tetragonal ordered In₀.₄Ga₀.₆As₀.₈P₀.₂ (I4̄m2, No. 119)
functional: DFT-r2SCAN
density: 5.227 g/cm³
mean nearest-neighbor separation: 2.493 Å
lattice constant a: 4.097 Å
c-axis lattice parameter: 29.14 Å
average P-site bond length (4 nearest neighbors): 2.544 Å

rhombohedral YInO₃ (yttrium indium oxide) (R3c, No. 161)
functional: DFT-HSE06
density: 6.178 g/cm³
mean nearest-neighbor separation: 2.150 Å
lattice constant a: 5.630 Å
c-axis lattice parameter: 14.79 Å
average distance d_avg from In to the 6 nearest atoms: 2.197 Å
average distance d_avg from Y to the 6 nearest atoms: 2.283 Å

Cd4Se2STe (Pm)
functional: DFT-HSE06
density: 5.387 g/cm³
mean nearest-neighbor separation: 2.626 Å
lattice constant a: 7.135 Å
lattice parameter b: 4.374 Å
c-axis lattice parameter: 7.577 Å
interaxial angle β in the conventional cell: 90.01 deg

tetragonal MgSrZn₅ (I4̄m2, No. 119)
functional: DFT-r2SCAN
density: 5.654 g/cm³
mean nearest-neighbor separation: 2.677 Å
lattice constant a: 6.904 Å
c-axis lattice parameter: 5.408 Å
first-shell ⟨d⟩ at the Zn site: 2.902 Å